r2SCAN, with independent particles gives MnCo5Ga2 in I4/mmm an imaginary refractive index k of the film at 193 nm of 2.01 and a film RI at 193 nm of 1.94. r²SCAN predicts that wolframite indium tantalate in No. 13 has a r2SCAN phonon thermal conductivity in the a direction at 300 K from Boltzmann transport theory of 12.70 W/m·K, a κ_lat,b (300 K, BTE, r2SCAN) of 9.53 W/m·K, a c-axis lattice thermal conductivity at 300 K from the Boltzmann transport equation with r2SCAN of 16.01 W/m·K, a phonon MFP at 50% of cumulative κL at 300 K from the Boltzmann transport equation with r2SCAN of 48.8 nm, an isotopically pure average lattice thermal conductivity at 300 K (r2SCAN, BTE) of 12.76 W/m·K and a four-phonon scattering fraction for heat-carrying modes at 300 K from the Boltzmann transport equation with r2SCAN of 3.7 %.